Computed values

rVV10 predicts that orthorhombic Al1 Ga1 O3 (space group #36) has a highest Γ-point phonon frequency of the simulation cell of 753.5 cm-1.
HSE06 predicts that Ti2Ni (space group I4/mmm) (+1.2% biaxial strain in the (001) plane) has a lowest optical phonon frequency at Γ (imaginary shown as negative) of 166.5 cm-1.